Simulation summary

1. (100)-oriented silicon with 13.5 × 10¹⁴ fluorine atoms/cm² added to its bare p(2×2) asymmetric-dimer surface, one impact of a neutral 25 eV Cl atom, along the normal, aimed 0.1 Å from the highest Si atom, closest distance of the line 1.30 Å to F 0.8 Å above the top and 1.50 Å to F 0.6 Å above the top, with the slab at 0 K, depths taken from the host's highest atom, positive beneath, negative above: r2SCAN molecular dynamics (remark: one trajectory, not a mean) ΔPE at 58 fs 9.89 eV, ΔPE at 99.3 fs 16.76 eV, ΔPE at 140.2 fs 15.46 eV, ΔPE at 182 fs 13.10 eV, ΔPE at 263.6 fs 11.27 eV, ΔPE at 303.8 fs 9.58 eV